Simulation summary

| formula | space group | system | theory | slab thickness d between the centres of the outermost atoms [angstrom] | minimum interatomic distance [angstrom] |
|---|---|---|---|---|---|
| RbH2OF | Pnma | (010) surface, 8.3 Å film | DFT-PBEsol | 6.653 | 1.002 |